First-principles data

We ran HSE06 on vanadium incorporated on the hafnium sublattice in monoclinic HfO2 (charge 0, spin 1/2, about C1 symmetry, nucleus: O with 3 Hf at 2.14 to 2.25 Å and 1 V at 2.18 Å, 2.18 Å from the atom with the most spin) and found that its isotropic ¹⁷O hyperfine coupling a is 2.59 MHz, its axial ¹⁷O hyperfine coupling b (A∥ = a + 2b) is -2.56 MHz, its quadrupole coupling eQVzz/h of ¹⁷O is -1.89 MHz, its field-gradient asymmetry η is 0.23, its net spin on the atom (in its Voronoi cell) is 0.003 electrons and its net p spin on the atom (in its PAW sphere) is -0.004 electrons.

We ran DD-PBE0 on HSE06 geometries on Fe on Ga's site next to S on O's site in β-Ga2O3 (space group C2/m) (charge +2, spin 5/2, on the O site with 3 Ga at a mean 1.91 Å and the Ga site with 6 O at a mean 2.00 Å, about C1 symmetry, nucleus: O with 2 Ga at 1.85 to 1.87 Å and 1 Fe at 1.94 Å, 1.94 Å from the atom with the most spin) and found that its isotropic ¹⁷O hyperfine coupling a is -14.8 MHz, its axial ¹⁷O hyperfine coupling b (A∥ = a + 2b) is 1.67 MHz, its quadrupole coupling eQVzz/h of ¹⁷O is 5.81 MHz and its net spin on the atom (in its Voronoi cell) is 0.119 electrons.